OH-covered amorphous SiO2 (4.1 nm⁻²), etch step (*O)3Si(OH) + HCl(g) → (*O)3SiCl + H2O(g) (HCl replacing OH), at one SiO₄ unit with initial-state Si–O distances of 1.60, 1.63, 1.64 and 1.64 Å, lateral cell area 1.45 nm² by transition-state theory on ωB97M-V//r²SCAN+rVV10 (remark: r2SCAN+rVV10 missed its lab check on barriers; one patch of a glass that a learned potential made; one site of one small amorphous model; the surface is metastable, as it has a lower form) => log10 of the pseudo-first-order rate constant in s⁻¹ per free site, from the gas at 1 Torr and 25 °C -13.3, log10 of the pseudo-first-order rate constant in s⁻¹ per free site, from the gas at 1 Torr and 250 °C -6.6, log10 of the pseudo-first-order rate constant in s⁻¹ per free site, from the gas at 1 Torr and 600 °C -3.1, log10 of the first-order rate constant in s⁻¹ for reaction of the adsorbed reactant at 25 °C -8.3, log10 of the first-order rate constant in s⁻¹ for reaction of the adsorbed reactant at 250 °C 0.4, log10 of the first-order rate constant in s⁻¹ for reaction of the adsorbed reactant at 600 °C 5.0
amorphous mixed oxide of indium, gallium and zinc in the atomic proportions 4:1:1, O atom (bonded to 3 In and 1 Ga; 3.68 Å from the defect) at an O vacancy (charge 0; the missing O was bonded to 1 In and 2 Ga; nearest metals Ga at 1.4 Å, In at 1.9 Å, Ga at 2.0 Å, In at 3.5 Å and In at 3.6 Å) by r2SCAN (remark: not checked against measurements; a learned potential made the glass; with the core hole its sign may differ) => initial-state O 1s core-level shift (CLS) from the mean O binding energy in the defect-free film 0.30 eV, O 1s BE shift (initial state only, same atom, defective minus pristine) 0.09 eV
SiC (P63mc), substitutional As on the Si site at the (6,2) double Shockley stacking fault on the (0001) plane, 4H polytype, Zhdanov notation read towards the Si face, charge state +1 by r2SCAN => arsenic Bader net charge at the nearest site to the fault plane 1.38 e, dNN(As), site closest to fault plane 1.927 Å, net atomic charge of As from Bader analysis, far from the fault 1.41 e, As nearest-neighbour distance far from the fault plane 1.923 Å
2×1 reconstruction of the clean Ge(001) surface, reaction PH3(g) → PH2* + H* (dissociative adsorption; PH2 goes to the Ga atom and H to the Ge atom) at the two atoms of one dimer (bare Ge and bare Ga), 2.56 nm² surface cell by r²SCAN+rVV10 (remark: not checked against measurements; the adsorbed state is at another site) => E_ads of the unreacted molecule (negative = bound) -1.05 eV
amorphous mixed oxide of indium, gallium and zinc in the atomic proportions 4:2:3, O atom (bonded to 3 In; 3.98 Å from the defect) at an O vacancy (charge +2; the missing O was bonded to 1 In, 1 Ga and 2 Zn; nearest metals Zn at 2.3 Å, Zn at 2.3 Å, Ga at 2.9 Å, Ga at 3.2 Å and In at 3.7 Å) by LAK on r²SCAN geometries (remark: such values missed their lab check; a learned potential made the glass; includes a lasting rearrangement of the glass) => oxygen-17 quadrupolar coupling C_Q 5.46 MHz
rhenium at the coincidence-lattice interface of molybdenum (110) with the nitrogen-terminated (0001) face of WC-type TaN, one solute atom per 1.05 nm², with TaN strained 1.4% and -0.7% to fit a 15:14 surface-cell match at 0.4° rotation by PBEsol (remark: the same calculation in r2SCAN missed its lab check; an idealized interface, with no sites tried inside the TaN; the fracture surfaces are metastable) => ΔW_sep per solute atom (Rice-Wang), solute on the Mo fracture surface, negative for embrittlement 0.20 eV
gas-phase reaction Zr(vinyl)(NMe2)3 → ZrH(NMe2)3 + C2H2 by PBE0-D3(BJ) (remark: not checked against measurements) => heat of reaction at 298 K (ΔH, negative if exothermic) 198.5 kJ mol⁻¹, reaction entropy at a temperature of 298 K and a pressure of 1 bar 131 J/(mol K)
single Ru atom adsorbed on Cu(100), prior to any reaction with the substrate by RPBE (remark: the same calculation in r2SCAN+rVV10 missed its lab check) => binding energy relative to the free atom (positive = bound) 3.18 eV
the gas-phase dissociative ionization e⁻ + FeBr(CO) → Fe(CO) + Br⁺ + 2 e⁻ by CCSD(T)//ωB97X-D3(BJ) (remark: not checked against measurements; a ground state's spin is unsure) => 0 K thermochemical limit for the reaction 16.04 eV
gas-phase dissociation Se(vinyl)Cl⁻ → SeCl + C2H3⁻ by ωB97M-V//ωB97X-D3(BJ) (remark: not checked against measurements) => energy change on dissociation at 0 K 3.95 eV
gaseous PdF3, name: palladium trifluoride by ωB97M-V//ωB97X-D3(BJ) (remark: a ground state's spin is unsure) => positive-ion energy change on relaxing from the neutral's geometry -0.26 eV
180° polarization domain wall on (10-10) in wurtzite-structure Ga0.954B0.046N, IDB* zigzag wall, one random alloy configuration, 216-site supercell by r²SCAN on r²SCAN+rVV10 geometries (remark: not checked against measurements) => domain wall energy density 314 mJ/m², average domain wall migration barrier per unit area for a one-step advance of a flat wall 558 mJ/m²
gaseous Sr(mmp)2, mmp: 1-methoxy-2-methyl-2-propoxo by PBE0-D3(BJ) => molecular dipole moment 1.15 D, energy of the highest-lying occupied molecular orbital -5.75 eV, computed E_LUMO − E_HOMO 5.02 eV, zero point energy 828.2 kJ mol⁻¹, standard-state entropy at 298 K 609 J/(mol K), ω of the strongest IR band (harmonic) 1012 cm-1
CuAu-I ordered InGaAs2 (P-4m2), interstitial H next to interstitial H, In and Ga in alternate (001) planes (the real alloy is mostly random), charge 0, atom: As with 2 Ga at 2.46 to 2.51 Å and 2 In at 2.65 Å, 2.6 Å from the defect by PBEsol ΔSCF on r²SCAN geometries (remark: such values missed their lab check; one k-point can split like atoms by about 0.3 eV) => As 3d core-electron binding energy shift (ΔCEBE) relative to the pristine lattice -0.03 eV
gas-phase reaction Pt(PMe3)3 → Pt(PMe3)2 + PMe3 by ωB97M(2)//PBE0-D3(BJ) (remark: not checked against measurements) => enthalpy of bond dissociation at 298 K 104.3 kJ mol⁻¹
gas-phase dissociative electron attachment e⁻ + GeH3(SMe) → GeH3⁻ + SMe by ωB97M-V//ωB97X-D3(BJ) (remark: not checked against measurements) => 0 K thermochemical limit for the reaction 1.48 eV
amorphous mixed oxide of indium, gallium and zinc in the atomic proportions 1:3:6, O atom (bonded to 1 In, 1 Ga and 1 Zn; 3.33 Å from the defect) at an O vacancy (charge 0; the missing O was bonded to 2 In, 1 Ga and 1 Zn; nearest metals Zn at 1.8 Å, In at 1.8 Å, Ga at 2.3 Å, In at 2.6 Å and Zn at 3.3 Å) by HSE06 on r²SCAN geometries (remark: such values missed their lab check; a learned potential made the glass; it may ionize in a larger cell) => oxygen-17 quadrupolar coupling C_Q 4.77 MHz
reaction in water of the H2PO4⁻ anion with the silicon nitride model compound Si(NH2)3-N(SiH3)2 to break the Si–N bond, 3 additional explicit H₂O, etchant at 1 mol L⁻¹, associative reaction path by PBE0-D3(BJ)/SMD//B3LYP-D4 (remark: this method missed its lab check) => relative Gibbs energy of the post-reaction complex (25 °C, separated reactants as zero) -66.7 kJ mol⁻¹
free-standing (0001) film of 4 cation layers cut from hexagonal (P-3m1) La2O3, indexed with a = 3.9 Å, b = 3.9 Å, c = 6.1 Å, (2×2) slab, each surface with 7 adsorbed H2O per 53 Å² by r²SCAN+rVV10 (remark: not checked against measurements; the film left that phase as it relaxed, and what it became depends on the search; the phase may yet survive in DFT) => surface relaxation of the metal-layer spacing d_1,2 compared with the bulk crystal (first layer outermost, mean of both surfaces) 14.3 %, surface relaxation of the metal-layer spacing d_2,3 compared with the bulk crystal (first layer outermost, mean of both surfaces) 1.1 %
S + In system (two neutral atoms in free space), zero of energy at infinitely separated atoms, lowest electronic state obtained by scalar-relativistic Hartree-Fock (remark: not checked against measurements) => interaction potential at an internuclear distance of 0.7 Å 515.3 eV, interaction potential at an internuclear distance of 0.8 Å 308.6 eV, interaction potential at an internuclear distance of 0.9 Å 189.5 eV, interaction potential at an internuclear distance of 1 Å 120.8 eV, interaction potential at an internuclear distance of 1.1 Å 79.40 eV, interaction potential at an internuclear distance of 1.2 Å 53.10 eV
H-covered AlN(0001)-2×2 with N adatoms, reaction GaCH3(g) → GaCH3* (adsorption of a growth species), 1.00 nm² cell by ωB97M-V//r²SCAN+rVV10 (remark: not checked against measurements; includes a rearrangement of the surface; other bonds change too) => E_ads (negative for exothermic adsorption) -1.83 eV
InGaZnO4 (P2/m), P on O's site, with its cations ordered, on the O site with 2 Ga + 2 Zn neighbours at a mean 2.03 Å, net spin 0 μB at charge +1 and 1 μB at charge 0, in a metastable form at charge +1 by HSE06 (remark: one charge is never the lowest (negative U); such energies were too low in their lab check) => vertical electron photoionization energy of the defect in charge state 0 2.22 eV, vertical luminescence energy for valence-band hole capture, initial defect charge 0 0.80 eV
inward diffusion of H at the Si-terminated CoSi2(111) surface, 2.0 H atoms/nm², from its most stable site up to 2.58 Å deep to that 2.58 to 5.16 Å deep by RPBE on rescaled rev-vdW-DF2 geometries (remark: not checked against measurements; the thin clean slab is slightly more stable with its upper planes slid) => Ea (overall, without ZPE) 0.30 eV
symmetric cleavage of gas-phase C4H2 to give C2H + C2H, parent molecule: butadiyne by ωB97M-V//ωB97X-D3(BJ) (remark: not checked against measurements) => bond dissociation energy (BDE) at 0 K 7.22 eV